Calculated properties

α-cristobalite SiO2(101) with 4.9 single silanols per nm², reaction O-Fe(iPr-amd)* + NH3 → O-Fe(NH2)* + HiPr-amd (co-reactant's ligand exchange; following O-H* + Fe(iPr-amd)2 → O-Fe(iPr-amd)* + HiPr-amd; the grafted Fe is bonded to one O and one OH of the surface; iPr-amd = N,N'-diisopropylacetamidinato), 1.63 nm² cell
functional: transition-state theory on RPBE//r2SCAN+rVV10
remark: r2SCAN+rVV10 missed its lab check on barriers
log10 of the reaction rate per free site in s⁻¹ from the gas at 1 Torr and 100 °C: -0.2
log10 of the reaction rate per free site in s⁻¹ from the gas at 1 Torr and 200 °C: 0.2
log10 of the reaction rate per free site in s⁻¹ from the gas at 1 Torr and 300 °C: 0.6
log10 of the reaction rate per free site in s⁻¹ from the gas at 1 Torr and 400 °C: 0.8
log10 of the rate constant in s⁻¹ from the adsorbed state at 100 °C: 4.7
log10 of the rate constant in s⁻¹ from the adsorbed state at 200 °C: 6.3